First-principles data

La2ScLuO6 (space group Pm) | DFT-r2SCAN (remark: doubtful) | harmonic average of the effective mass of holes over crystal directions: 2.646 m₀
Au₄O₃S₃ (space group C2), under biaxial strain of +1% in the (001) plane | DFT (LDA) | V/N: 16 A^3/atom
Hf₂SiN₄ (space group Pm) | DFT-PBEsol | calculated Eg (direct): 2.166 eV
In₃Al₃N₂P₄ (space group P3m1) | MACE-MPA-0 (machine-learned potential) | E_form: -0.3 eV per atom